[HSE06] KSn₂I₅ in I4/mcm: calculated band-gap energy = 2.0 eV
[r²SCAN+rVV10] RbPb₂PuCl₈ in Pmmm: N_V (300 K) = 3.9e+20 cm⁻³, E(VB) − E(VB−1) in the spin channel of the valence-band maximum = 0.28 eV, separation of the valence-band edges of the two spin channels = 1.67 eV
[r2SCAN] CuAu₂Zn in P4/mmm: unscreened free-electron (Drude) plasma energy = 8.54 eV, smallest eigenvalue of the unscreened plasma frequency tensor = 7.94 eV, LSPR quality factor −ε′/ε″ (λ = 633 nm) = 2.6, solar absorptance of an opaque sample = 20 %, VLT (10 nm film) = 46 %, spectral width of the indefinite-permittivity range = 0.00 eV
[r²SCAN+rVV10] CuAsS₂ in Pnma: size of the As NMR quadrupolar coupling C_Q = 141 MHz, highest ν_NQR(As) = 70.3 MHz
[r2SCAN] NiPt₅ in Cmmm (remark: elastically unstable): mass density = 19.2 g/cc
[r2SCAN] Ti₄NbBi₄ in I4/m: size of the Nb NMR quadrupolar coupling C_Q = 36.9 MHz, highest ν_NQR(Nb) = 6.15 MHz, zz component of the Bi electric-field-gradient tensor in its principal axis system = -32.7 ×10²¹ V/m², EFG asymmetry (Bi) = 0.15, size of the Bi NMR quadrupolar coupling C_Q = 333 MHz, highest ν_NQR(Bi) = 55.4 MHz
[r²SCAN+rVV10] Ca₂ScHfBi₄ in P2/m: unscreened free-electron (Drude) plasma energy = 2.91 eV, smallest eigenvalue of the unscreened plasma frequency tensor = 2.22 eV, energy of the lowest-lying plasmon = 14.22 eV, solar absorptance of an opaque sample = 57 %, VLT (10 nm film) = 44 %, spectral width of the indefinite-permittivity range = 0.00 eV
[r²SCAN+rVV10] Cs₂CaGeBr₆ in Fm-3m: electron band mass = 0.49 m_e